Crystal  Symmetry  System  Theory  Remark  Result
Cu4AgTi  F-43m, cubic  -  HSE06  -  density of states within about 0.4 eV of the Fermi energy 0.424 states/eV per atom
TiPdNi4  F-43m  neutral Pd vacancy, 24-atom cell  LDA  -  density of states within about 0.4 eV of the Fermi energy 1.089 states/eV per atom
Au2InSb (11-20)  P-6m2, hexagonal  thickness t = 6.5 Å  sX-LDA  -  work function Φ 4.79 eV
RuOs3Ti4Hf8  I4/mmm, tetragonal  -  r²SCAN  doubtful: the cell and its end members may not have kept one structure  energy relative to the composition-weighted average of Hf2TiRu and Hf2TiOs in their P4/mmm forms -0.815 meV per atom
Pd12Zr3Sc  P4/mmm, tetragonal  neutral zirconium antisite on the palladium site (ZrPd) (site 1 of 5), periodic cell with 32 atoms  r²SCAN  -  density of states within about 0.4 eV of the Fermi energy 0.319 states/eV per atom
SrMg4Ag2  P42/mnm  (001) surface, 4.6 Å film  HSE06  doubtful: it includes the strain energy of another functional's geometry  surface energy 0.77 J/m²
Ga2Ti5C3  R-3m, rhombohedral  substitutional zinc impurity at the gallium site (ZnGa), on 1 of 8 sublattice sites  r²SCAN  -  unit-cell parameter a 3.073 Å; cell parameter along the c axis 47.50 Å; mean distance between the dopant and its 12 nearest neighbours 2.952 Å; ΔV/V (per-atom volumes) 0.087 %
ZnRh5W4 (110)  P4/mmm, tetragonal  thickness t = 7.8 Å  PET-MAD-S 1.6 (machine-learned potential)  -  surface energy 3.07 J/m²
TiScSi (001)  P4/nmm, tetragonal  thickness t = 7.2 Å  HSE06  doubtful  work function Φ 3.12 eV
IrTaO4 (001)  C2/m, monoclinic  thickness t = 12.7 Å  r²SCAN  -  surface energy 1.31 J/m²
RhLaSi (001)  P213, cubic  thickness t = 9.5 Å  HSE06  -  work function Φ 3.13 eV
Sn4Pd5Ag6Cu  Fmm2, orthorhombic  -  SevenNet-0 (machine-learned potential)  -  transverse sound velocity vt of the polycrystalline aggregate 1.243 km/s; elastic Debye temperature θD 161.6 K
UPS  P4/nmm, tetragonal  neutral sulfur antisite on the phosphorus site (SP), periodic cell with 24 atoms  PBEsol+D3(BJ)-ATM  -  density of states within about 0.4 eV of the Fermi energy 1.589 states/eV per atom; spin polarization around the Fermi energy 63.17 %; total spin moment ms of the cell 15.88 Bohr magnetons; largest local magnetic moment (spin contribution) 1.713 Bohr magnetons
Ag5Pt7  Cm, monoclinic  substitutional iron impurity at the platinum site (FePt) (site 5 of 7), on 1 of 21 sublattice sites  HSE06  -  density of states within about 0.4 eV of the Fermi energy 0.465 states/eV per atom; spin polarization around the Fermi energy -24.35 %; largest local magnetic moment (spin contribution) 3.792 Bohr magnetons
TiTlCs2Br6  I4/mmm, tetragonal  substitutional iodine impurity at the bromine site (IBr), on 1 of 18 sublattice sites  HSE06  -  computed HOMO-LUMO energy gap ΔEHL 2.445 eV; total spin moment ms of the cell 3 Bohr magnetons; largest local magnetic moment (spin contribution) 0.901 Bohr magnetons
ScAsO3  R3m  -  HSE06  -  computed band-gap energy 5.69 eV